Calculated properties

compound  system  functional  remark  segregation energy for the energetically preferred site, interstitial solute in bulk NiSi as reference (negative = stable segregation) [eV]
interstitial N at the (011) twin boundary in NiSi with the MnP structure  one solute atom per 0.66 nm²  DFT (PBEsol)  not checked against measurements  -0.27